DFT results

- interstitial S atom beneath the ZrSi2(021) surface with Si termination, c < a < b, 1.6 S nm⁻², lowest-energy site between 2.58 and 5.16 Å below the surface: rev-vdW-DF2 (remark: metastable, as a structure with a displaced host atom lies over 1 eV lower) vibrational wavenumber of S in the frozen host (lowest of its three modes) 204 cm⁻¹, wavenumber ν̃ of the second highest of three localised sulfur vibrations in a static lattice 225 cm⁻¹, ν_max(S) (highest of 3 modes, fixed host) 393 cm⁻¹